First-principles data

Task: estimate the r²SCAN+rVV10 result for Eu2(C4O4)2(C2O4)·4H2O (P21/c).
Answer: n(C 2p) per atom summed over filled states 2.1, occupied C 2p band center relative to the valence band maximum -6.26 eV, n(O 2p) per atom summed over filled states 4.7 and occupied O 2p band center relative to the valence band maximum -4.38 eV

Task: estimate the r2SCAN result for PtGeAs (P21/c).
Answer: n(As 4s) per atom summed over filled states 1.7, occupied As 4s band center relative to the valence band maximum -11.35 eV, n(As 4p) per atom summed over filled states 3.4 and occupied As 4p band center relative to the valence band maximum -3.76 eV

Task: estimate the r2SCAN result for Ho2RhGe2 (C2/m).
Answer: n(Ge 4p) per atom summed over filled states 3.0 and Ge 4p-band center vs. EF (occupied states) -2.96 eV

Q: What does r²SCAN+rVV10 give for RbHg2InS4 (I222)?
A: The n(Rb 4p) per atom summed over filled states is 6.0, the occupied Rb 4p band center relative to the valence band maximum is -9.30 eV, the n(Hg 5d) per atom summed over filled states is 9.9, the occupied Hg 5d band center relative to the valence band maximum is -6.15 eV, the n(In 5s) per atom summed over filled states is 1.0 and the occupied In 5s band center relative to the valence band maximum is -5.77 eV.

Q: What does r²SCAN+rVV10 give for HgCd2In2Br6 (P2/m)?
A: The n(In 5p) per atom summed over filled states is 1.5, the n(Br 4p) per atom summed over filled states is 5.5 and the Br 4p-band center vs. EF (occupied states) is -4.01 eV.

Q: What does r2SCAN give for NaHI2O6 (C2/c)?
A: The n(H 1s) per atom summed over filled states is 0.4, the occupied H 1s band center relative to the valence band maximum is -7.22 eV, the n(I 5p) per atom summed over filled states is 2.3, the occupied I 5p band center relative to the valence band maximum is -4.88 eV, the n(O 2p) per atom summed over filled states is 4.9 and the occupied O 2p band center relative to the valence band maximum is -2.22 eV.

Task: estimate the r2SCAN result for Ba4LaBi3O12 (Im-3m).
Answer: n(Bi 6s) per atom summed over filled states 1.3, Bi 6s-band center vs. EF (occupied states) -9.29 eV, n(Bi 6p) per atom summed over filled states 1.2, Bi 6p-band center vs. EF (occupied states) -5.12 eV, n(O 2p) per atom summed over filled states 5.0 and O 2p-band center vs. EF (occupied states) -3.21 eV

Task: estimate the r²SCAN+rVV10 result for Ba(OH)Cl·4H2O (P-1).
Answer: n(Ba 5p) per atom summed over filled states 6.0, occupied Ba 5p band center relative to the valence band maximum -9.64 eV, n(O 2p) per atom summed over filled states 5.1, occupied O 2p band center relative to the valence band maximum -2.97 eV, n(H 1s) per atom summed over filled states 0.4 and occupied H 1s band center relative to the valence band maximum -6.02 eV

Q: What does r2SCAN give for Hf2Rh2BiAs (Pm)?
A: The n(Bi 6p) per atom summed over filled states is 3.5, the occupied Bi 6p band center relative to the valence band maximum is -3.58 eV, the n(As 4s) per atom summed over filled states is 1.6, the occupied As 4s band center relative to the valence band maximum is -11.65 eV, the n(As 4p) per atom summed over filled states is 3.7 and the occupied As 4p band center relative to the valence band maximum is -3.82 eV.

Q: What does r2SCAN give for lead sesquioxide (Pnma)?
A: The n(Pb 6s) per atom summed over filled states is 1.4, the occupied Pb 6s band center relative to the valence band maximum is -6.28 eV, the n(Pb 6p) per atom summed over filled states is 0.9, the occupied Pb 6p band center relative to the valence band maximum is -3.46 eV, the n(O 2p) per atom summed over filled states is 4.9 and the occupied O 2p band center relative to the valence band maximum is -2.39 eV.

Task: estimate the r²SCAN+U result for AgCuAlF6 (C2/c).
Answer: n(Ag 4d) per atom summed over filled states 10, occupied Ag 4d band center relative to the valence band maximum -0.65 eV, n(Cu 3d) per atom summed over filled states 9.1, occupied Cu 3d band center relative to the valence band maximum -4.32 eV, n(Al 3p) per atom summed over filled states 0.5 and occupied Al 3p band center relative to the valence band maximum -5.77 eV

Task: estimate the r2SCAN result for Re4Ge7 (P-4c2).
Answer: n(Re 5d) per atom summed over filled states 6.3, occupied Re 5d band center relative to the valence band maximum -2.96 eV, n(Ge 4s) per atom summed over filled states 1.3, occupied Ge 4s band center relative to the valence band maximum -9.44 eV, n(Ge 4p) per atom summed over filled states 2.6 and occupied Ge 4p band center relative to the valence band maximum -4.78 eV

Task: estimate the r2SCAN result for SrCuF6 (P-1).
Answer: n(Cu 3d) per atom summed over filled states 8.6, occupied Cu 3d band center relative to the valence band maximum -4.25 eV, n(F 2p) per atom summed over filled states 5.6 and occupied F 2p band center relative to the valence band maximum -2.14 eV

Q: What does r²SCAN+rVV10 give for CaLa2MgO (P4/mmm)?
A: The n(La 5d) per atom summed over filled states is 2.5, the La 5d-band center vs. EF (occupied states) is -1.21 eV, the n(La 4f) per atom summed over filled states is 0.1, the La 4f-band center vs. EF (occupied states) is -2.12 eV, the n(O 2p) per atom summed over filled states is 4.9 and the O 2p-band center vs. EF (occupied states) is -5.13 eV.

Task: estimate the r2SCAN result for ScCrAs2 (R-3m).
Answer: n(Sc 3d) per atom summed over filled states 1.8, Sc 3d-band center vs. EF (occupied states) -2.85 eV, n(Cr 3d) per atom summed over filled states 4.9, Cr 3d-band center vs. EF (occupied states) -2.49 eV, n(As 4s) per atom summed over filled states 1.6 and As 4s-band center vs. EF (occupied states) -11.24 eV

Q: What does r2SCAN give for La2RuAg (P4/mmm)?
A: The n(La 5d) per atom summed over filled states is 2.2, the La 5d-band center vs. EF (occupied states) is -2.13 eV, the n(La 4f) per atom summed over filled states is 0.2, the La 4f-band center vs. EF (occupied states) is -1.70 eV, the n(Ru 4d) per atom summed over filled states is 7.3 and the Ru 4d-band center vs. EF (occupied states) is -1.96 eV.